DFT results

With DFT-r2SCAN, we obtain for manganese nitride (Mn<sub>2</sub>N) (space group P6<sub>3</sub>/mmc) (remark: without LO-TO splitting) a highest Γ-point phonon frequency of 580 cm^-1.

With DFT-PBEsol, we obtain for thallium bismuth sulfide (TlBiS<sub>2</sub>) (space group R-3m) (at a pressure of 2 GPa) (remark: without LO-TO splitting) a highest Γ-point phonon frequency of 243 cm^-1.

With DFT-PBEsol, we obtain for B<sub>3</sub>PAsSb (space group P3m1) (biaxial ε<sub>∥</sub> = -2.25%, (0001) plane) (remark: without LO-TO splitting) a highest Γ-point phonon frequency of 796 cm^-1.

Calculations on WRe2O8 (space group P-3m1) with rVV10 (remark: without LO-TO splitting) yield a highest Γ-point phonon frequency of 894 cm^-1.

Calculations on Cd<sub>2</sub>Zn<sub>3</sub>S<sub>4</sub>Se (space group I-4m2) with DFT-PBEsol (remark: without LO-TO splitting) yield a highest Γ-point phonon frequency of 313 cm^-1.

Calculations on MgLuCu<sub>3</sub>Ag intermetallic (space group R3m) (in the MgScCu<sub>3</sub>Ag lattice) with DFT-r2SCAN (remark: without LO-TO splitting) yield a highest Γ-point phonon frequency of 290 cm^-1.

With DFT-PBEsol, we obtain for ytterbium manganese antimonide (YbMn<sub>2</sub>Sb<sub>2</sub>) (space group P-3m1) (remark: without LO-TO splitting) a highest Γ-point phonon frequency of 229 cm^-1.

Calculations on barium palladium zinc silicide (BaPdZn<sub>2</sub>Si) (space group I4mm) with vdW-DF3-opt2 (remark: without LO-TO splitting) yield a highest Γ-point phonon frequency of 275 cm^-1.

Calculations on CoPd5 (space group P-62m) with DFT-r2SCAN (remark: doubtful: the run may have ended in a false, metastable or unconverged electronic or spin state; without LO-TO splitting) yield a highest Γ-point phonon frequency of 195 cm^-1.

Calculations on Li<sub>2</sub>TeIBr<sub>5</sub> (space group Cm) (-2% uniaxial deformation along [100]) with r²SCAN+D3(BJ) (remark: without LO-TO splitting) yield a highest Γ-point phonon frequency of 274 cm^-1.

Calculations on magnesium mercury zinc sulfide (Mg<sub>3</sub>Hg<sub>2</sub>ZnS<sub>6</sub>) (space group P3m1) with DFT-PBEsol (remark: without LO-TO splitting) yield a highest Γ-point phonon frequency of 391 cm^-1.

Calculations on CdZn<sub>2</sub>S<sub>2</sub>Te (space group P3m1) with DFT-PBEsol (remark: without LO-TO splitting) yield a highest Γ-point phonon frequency of 319 cm^-1.